GGA-PBEsol gives the neutral Va_S defect in Pb7S6Se (R-3) (vs. pure elements, 28 atoms/cell) (remark: doubtful) an E_f of 1.8 eV. r²SCAN gives YMnPdSi2 (I-4m2) a ΔHf of -0.7 eV/atom. r²SCAN predicts that Ca3LaPt8 (P1) has a density of states within about 0.4 eV of the Fermi energy of 0.567 states/eV per atom. HSEsol predicts that a (010) slab of Ga3NPAs (Imm2) (slab thickness = 7.4 Å) has a calculated direct band gap of 0.732 eV. r²SCAN+D3(BJ) gives Sr6CuAg5Zn6 (P-62m) a mean atomic volume of 24 A^3/atom. LDA gives a (110) slab of chalcopyrite BeGeAs2 (slab thickness = 11.4 Å) an ionisation energy of 5.1 eV. GGA-PBEsol gives BaSr2RuSb2O6 (P3m1) a ΔHf of -1.8 eV/atom. HISS predicts that an atomically thin sheet of HfTaS2Se2 (remark: doubtful) has a work function Φ of 4.9 eV.